DFT results

r²SCAN+rVV10 predicts that BrCl2Rb [Pnma, #62] has a ρ of 3.26 g/cm³, a decomposition energy (negative if stable) of -69 meV per atom and an E_coh per atom of 2.53 eV/atom.